Computed values

MgCdZn6O8 (Cm), phosphorus replacing oxygen (site 2 of 6), 1 in every 16 substituted
functional: RPBE+D3
remark: doubtful: it includes the strain energy of another functional's geometry
energy of substitution: 4.06 eV

SiGe (R-3m), P substituting for Ge (next to 4 Ge), 1 in 16
functional: PBE
energy of substitution: 0.37 eV

Si2C3 (I-4m2), boron replacing carbon (site 4 of 4), 1 in every 30 substituted
functional: PBE
remark: doubtful
energy of substitution: 2.44 eV

WGeSi (I4mm), copper replacing silicon, 1 in every 9 substituted
functional: SevenNet-0 (machine-learned potential)
energy of substitution: 0.74 eV

In3Ga3P4As2 (P3m1), sulfur replacing arsenic (next to 4 In), 1 in every 6 substituted
functional: SevenNet-l3i5 (machine-learned potential)
energy of substitution: -0.71 eV

NaFeO2 (C2/m), Co substituting for Fe, 1 in 8
functional: r²SCAN
remark: doubtful: it includes the strain energy of another functional's geometry
energy of substitution: 1.43 eV

HfTi2VO8 (Cmm2), chromium replacing titanium (site 2 of 2), 1 in every 4 substituted
functional: r²SCAN
energy of substitution: 2.90 eV

NbW3Te8 (Pm), indium replacing niobium, 1 in every 4 substituted
functional: r2SCAN+rVV10
remark: doubtful: it includes the strain energy of another functional's geometry
energy of substitution: 2.79 eV

LiZnP (F-43m), nickel replacing lithium, 1 in every 16 substituted
functional: LDA
energy of substitution: 1.90 eV

TiHfCN (R3m), tantalum replacing hafnium, 1 in every 7 substituted
functional: r²SCAN
remark: doubtful
energy of substitution: 1.12 eV

AuLaO2 (P63/mmc), Mg substituting for La, 1 in 8
functional: RPBE
remark: doubtful: it includes the strain energy of another functional's geometry
energy of substitution: 4.97 eV

InGa2P2As (Imm2), Sn substituting for As, 1 in 5
functional: PBE+D3
remark: doubtful: it includes the strain energy of another functional's geometry
energy of substitution: 1.55 eV

HfNbC2 (R-3m), titanium replacing niobium, 1 in every 7 substituted
functional: PBEsol
energy of substitution: -0.46 eV

Ca3CTe (Pm-3m), I substituting for Te, 1 in 7
functional: optB88-vdW
remark: doubtful: it includes the strain energy of another functional's geometry
energy of substitution: 0.89 eV

C15 HfW2 (Fd-3m), vanadium replacing hafnium, 1 in every 8 substituted
functional: PBE
energy of substitution: 1.66 eV

InGaO3 (R32), Sn substituting for In, 1 in 8
functional: WC
remark: doubtful: it includes the strain energy of another functional's geometry
energy of substitution: 0.54 eV

Sc3InN4 (C2/m), aluminum replacing indium, 1 in every 6 substituted
functional: rev-vdW-DF2
remark: doubtful: it includes the strain energy of another functional's geometry
energy of substitution: -2.58 eV

WMoS2Te2 (P-6m2), tantalum replacing molybdenum, 1 in every 4 substituted
functional: PET-OMat-S+D3(BJ) (machine-learned potential)
energy of substitution: -1.20 eV

HfAl3 (C2/m), titanium replacing hafnium, 1 in every 8 substituted
functional: PET-OMAD-S (machine-learned potential)
energy of substitution: 0.04 eV

TiZrCN (R3m), boron replacing carbon, 1 in every 7 substituted
functional: PBEsol
energy of substitution: 0.96 eV

KFeTe2 (C2/c), cadmium replacing iron, +3% (010) epitaxial strain, dopant fraction 1/8
functional: r²SCAN
remark: doubtful: it includes the strain energy of another functional's geometry
energy of substitution: 0.14 eV

Ag6AlSn (Pmm2), cadmium replacing silver (site 4 of 4), 1 in every 24 substituted
functional: PBE
energy of substitution: 0.09 eV

CsAgO (I4/mmm), phosphorus replacing oxygen, 1 in every 12 substituted
functional: LDA
remark: doubtful: it includes the strain energy of another functional's geometry
energy of substitution: 3.11 eV

TiMoS4 (P-6m2), N substituting for S (next to 3 Ti), 1 in 16
functional: PBE+D3(BJ)
remark: doubtful
energy of substitution: 1.00 eV

Sr3Hf2TaO9 (P4/mmm), chlorine replacing oxygen (site 2 of 4), 1 in every 18 substituted
functional: r²SCAN
energy of substitution: 5.28 eV

Pt4GeSi (Cmmm), In substituting for Ge, 1 in 4
functional: r²SCAN
energy of substitution: 0.69 eV

ZB GaAs, germanium replacing gallium, 1 in every 16 substituted
functional: WC
remark: doubtful
energy of substitution: 1.26 eV

WMoN2 (P3m1), carbon replacing nitrogen (site 4 of 4), 1 in every 16 substituted
functional: PBEsol
remark: doubtful: it includes the strain energy of another functional's geometry
energy of substitution: 0.96 eV

TaWN2 (Pmm2), As substituting for N (next to 6 Ta), 1 in 12
functional: r²SCAN
energy of substitution: 4.99 eV

rock-salt LiBr, tellurium replacing bromine, 1 in every 16 substituted
functional: AM05
energy of substitution: 3.45 eV

IrPt3Si4 (Pm), antimony replacing silicon (site 4 of 4), 1 in every 16 substituted
functional: PBE
energy of substitution: 1.77 eV

Ca2InN (P2_1/m), oxygen replacing nitrogen, 1 in every 8 substituted
functional: LDA
remark: doubtful: it includes the strain energy of another functional's geometry
energy of substitution: -4.25 eV